First-principles data

- LaNi₄Zn₂(1 0 1) surface (#139), d_slab = 11.7 Å: r²SCAN average nearest-neighbor distance 2.454 Å, slab thickness d between the centres of the outermost atoms 9.841 Å, shortest interatomic distance 2.334 Å